DFT results

We ran r2SCAN+rVV10 on Sn4SeS3 [Cm, No. 8] and found that its volume is 25.0 Å³/atom.
We ran DFT-r2SCAN on HfVGa [P4/nmm] and found that its lattice constant a is 3.716 Å, its lattice constant c is 7.261 Å, its density is 9.906 g/cm³, its mean distance to the nearest neighbour is 2.654 Å and its mean distance from V to its 8 nearest neighbours is 2.623 Å.
When Ti2PtAl3 [R-3m, No. 166] is calculated with PBEsol+SOC, the density of states within about 0.2 eV of the Fermi level is 0.951 states/eV per atom.
We ran DFT-r2SCAN on MgSc3Ag2 [P4/mmm, No. 123] and found that its formation energy is -0.20 eV/atom.
We ran DFT-HSE06 on LiTlZrF6 [P312, No. 149] (-1.5% biaxial strain in the (0001) plane) and found that its calculated smallest direct gap is 6.802 eV.
When Ta4MoC4 [I4/m] is calculated with SCAN+rVV10, the formation energy is -0.58 eV/atom.
We ran DFT-PBEsol on RbReCl6 [R-3, No. 148] and found that its bulk modulus is 11 GPa.
We ran DFT-r2SCAN on Cs2LiIrBr6 [P-3m1] (remark: doubtful) and found that its mean electron effective mass is 1.22 m_e.